Calculated properties

Task: estimate the r²SCAN result for GaVNbC (No. 186).
Answer: avg. Bader charge (Nb) 1.21 e, avg. Bader charge (V) 1.25 e, avg. Bader charge (Ga) -0.64 e and avg. Bader charge (C) -1.82 e

Task: estimate the r²SCAN result for TiO₅Se (No. 15).
Answer: ⟨V_Bader⟩(Ti) 7.0 Å3, ⟨V_Bader⟩(Se) 8.1 Å3 and ⟨V_Bader⟩(O) 15.4 Å3

Task: estimate the r²SCAN result for defect pyrochlore TcPbO₃.
Answer: shortest Tc–O distance 1.98 Å and shortest Pb–O distance 2.61 Å

Q: What does r²SCAN give for Sc6Pt5Al (P2/m)?
A: The elastic stiffness constant C44 is 26.0 GPa, the elastic stiffness constant C55 is 28.4 GPa, the elastic stiffness constant C66 is 61.5 GPa, the elastic stiffness constant C15 is -0.2 GPa, the elastic stiffness constant C25 is 0.0 GPa and the elastic stiffness constant C35 is 0.4 GPa.

Task: estimate the r²SCAN result for Pd₉TiLa₂ (No. 123).
Answer: absorption cross section per particle volume (C_abs/V) for a small sphere immersed in water, 400 to 700 nm 9.6 μm²/μm³ and absorption cross section per particle volume (C_abs/V) for a small sphere immersed in water, 700 to 1350 nm 3.2 μm²/μm³

Q: What does r²SCAN give for Sn₃Ir₂La₄Ge₂ (No. 12)?
A: The Ge-site Vzz is -8.26 ×10²¹ V/m², the asymmetry parameter of the electric field gradient at Ge is 0.56, the unsigned quadrupole coupling constant (QCC) of Ge is 39.2 MHz and the highest pure quadrupole resonance frequency of germanium is 6.36 MHz.

Q: What does r²SCAN give for Au₃PtMg₄ (No. 123)?
A: The shortest Mg–Pt distance is 2.74 Å and the shortest Mg–Au distance is 2.83 Å.

Q: What does r²SCAN give for MgIr3 (Imm2)?
A: The bare intraband plasma frequency ħω_p is 5.79 eV, the smallest principal value of unscreened ħω_p is 3.84 eV, the localized surface plasmon resonance quality factor −ε1/ε2 at 633 nm is 0.20, the total solar absorptance of an opaque surface is 33 %, the VLT (10 nm film) is 14 % and the hyperbolic bandwidth is 0.00 eV.

Q: What does HSE give for LiAcPuO6 (P312)?
A: The calculated band gap is 2.13 eV.

Task: estimate the r²SCAN result for K₄P₄O₁₂·2H₂O (No. 2).
Answer: number of 3p electrons per potassium atom in filled states 6.0, centroid of the occupied K 3p PDOS (E_VBM = 0) -10.45 eV, number of 1s electrons per hydrogen atom in filled states 0.4, centroid of the occupied H 1s PDOS (E_VBM = 0) -5.87 eV, number of 3p electrons per phosphorus atom in filled states 1.2 and centroid of the occupied P 3p PDOS (E_VBM = 0) -5.19 eV

Task: estimate the r²SCAN result for GaRu₂ScC (No. 63).
Answer: ħω_p 3.58 eV, RMS Fermi velocity 4.08 ×10⁵ m/s, product of resistivity and mean free path 16.3 ×10⁻¹⁶ Ω m², minimum plasma frequency 3.46 eV, highest plasma frequency ωp in any direction 3.74 eV and ρ × λ (best axis) 15.5 ×10⁻¹⁶ Ω m²

Q: What does r²SCAN give for fergusonite NbYO₄ (No. 15)?
A: The modulus of elasticity in shear is 63.1 GPa, the modulus of elasticity is 166 GPa, the Poisson coefficient is 0.32, the crystal density is 5.53 g/cm^3, the bulk modulus under hydrostatic loading is 148 GPa and the Ranganathan–Ostoja-Starzewski anisotropy index is 0.77.
When it is measured, the density is 5.52 g/cm³.